DFT results

Task: estimate the HSE06 result for Y₃NiAlTe₇ in #173.
Answer: theoretical band gap 1.48 eV

Q: What does HSE06 give for K₃AlO₃ in #12?
A: The theoretical band gap is 4.60 eV.

Task: estimate the HSE06 result for K₂SiN₂ in #122.
Answer: theoretical band gap 1.39 eV

Task: estimate the GW (G0W0 from HSE06) result for Li3TbTe3 in R-3 (remark: 4f levels left out).
Answer: theoretical band gap 3.26 eV

Q: What does r²SCAN give for Ti3VMo in R3m?
A: The theoretical band gap is 0.00 eV.

Task: estimate the r²SCAN result for MnZn2Ga in P4/mmm.
Answer: theoretical band gap 0.00 eV

Q: What does HSE06 give for CdAsP in #33?
A: The theoretical band gap is 1.85 eV.

Q: What does HSE06 give for BaLa₃MgAlO₈ in #38?
A: The theoretical band gap is 4.02 eV.